DFT results

am-InGaZnO$_4$, Zn atom (bonded to 4 O; 2.43 Å from the defect) at interstitial H (charge -1; as a hydroxyl; nearest metals Zn at 2.4 Å, Ga at 2.6 Å, In at 2.6 Å, In at 2.9 Å and Zn at 3.2 Å) / r2SCAN meta-GGA (remark: not checked against measurements; a learned potential made the glass; it may ionize in a larger cell; metals trap two of the electrons, and in HSE06 such forms are almost never as stable as charge +1; includes a lasting rearrangement of the glass; without the cell's charged background, about 0.2 eV higher per unit of positive charge; with the core hole its sign may differ) / initial-state Zn 1s core-level binding energy shift relative to the Zn average in the defect-free film 0.32 eV / change in the atom's initial-state Zn 1s binding energy on introducing the defect 0.38 eV